DFT results

half-Heusler TiNiSn (F-43m, cubic) was studied in r2SCAN meta-GGA, where its largest Pockels coefficient equals 0.61 pm/V, its largest n3r equals 60.5 pm/V, its largest n3r over the permittivity along the field equals 2.12 pm/V and its refractive index equals 4.631. Within r2SCAN meta-GGA, rhombohedral Ca3SiO5 (R3m, rhombohedral) is found to have a largest Pockels coefficient of 1.86 pm/V, a largest n3r of 9.89 pm/V and a largest n3r over the permittivity along the field of 0.91 pm/V. Na4SnSe4 (P-421c, tetragonal) was studied in r2SCAN and r2SCAN+rVV10, where its largest Pockels coefficient equals 2.71 pm/V, its largest n3r equals 25.3 pm/V and its largest n3r over the permittivity along the field equals 3.05 pm/V. Within r2SCAN meta-GGA, MoO3 (P63, hexagonal) is found to have a largest Pockels coefficient of 23.0 pm/V, a largest n3r of 288 pm/V and a largest n3r over the permittivity along the field of 21.2 pm/V.